Crystal	Symmetry	Case	Functional	Remark	Result
BaNiO₃ (barium nickelate)	#186	uniaxial strain ∥ [11̄00]: +2.4%	MACE-MPA-0 (machine-learned potential)	-	energy relative to the unstrained cell 3.549 meV/atom; uniaxial stress, positive in tension 3.493 GPa
Pt₈NiPd	#83	(001)-plane biaxial strain: -0.8%	HSEsol	doubtful	energy relative to the unstrained cell 1.864 meV/atom; mean in-plane stress, positive in tension -2.469 GPa
β-PbO2	P42/mnm	-0.75% uniaxial strain along [100]	DFT-LDA	-	energy relative to the unstrained cell 0.098 meV/atom; uniaxial stress, positive in tension -0.315 GPa
MgAg₂SnS₄	#111	(001)-plane biaxial strain: -3%	r2SCAN+D3(BJ)-ATM	-	energy relative to the unstrained cell 7.056 meV/atom; mean in-plane stress, positive in tension -1.626 GPa
GaAl2N3	I-4m2	-3% biaxial strain in the (001) plane, other dimensions held	DFT (PBEsol)	-	energy relative to the unstrained cell 28.72 meV/atom; mean in-plane stress, positive in tension -14.95 GPa
Ni2SiO4	Fd-3m	-0.8% biaxial strain in the (110) plane	SevenNet-0 (machine-learned potential)	-	energy relative to the unstrained cell 1.150 meV/atom; mean in-plane stress, positive in tension -2.429 GPa
MoPtAl₂	#123	(001)-plane biaxial strain: -2%	PET-MAD-S 1.6 (machine-learned potential)	-	energy relative to the unstrained cell 11.77 meV/atom; mean in-plane stress, positive in tension -7.065 GPa
GeSi₂C₃	#8	(001)-plane biaxial strain: -1%	DFT (PBEsol)	-	energy relative to the unstrained cell 3.364 meV/atom; mean in-plane stress, positive in tension -4.633 GPa
α-silicon nitride	-	shear strain of +2.25% between the [0001] and [112̄0] directions	GFN1-xTB (tight binding)	-	energy relative to the unstrained cell 1.486 meV/atom; shear stress 1.852 GPa
BeZnSe2	P-4m2	-1% uniaxial strain along [001]	DFT (r2SCAN)	-	energy relative to the unstrained cell 0.418 meV/atom; uniaxial stress, positive in tension -0.743 GPa
In₃AlN₄	#215	+2% biaxial strain in (001), no Poisson relaxation	DFT (PBEsol)	-	energy relative to the unstrained cell 10.23 meV/atom; mean in-plane stress, positive in tension 5.989 GPa
Ag₂Cu₂TiTe₄	#121	+1.5% biaxial strain in (001), no Poisson relaxation	DFT (r2SCAN)	-	energy relative to the unstrained cell 3.581 meV/atom; mean in-plane stress, positive in tension 1.385 GPa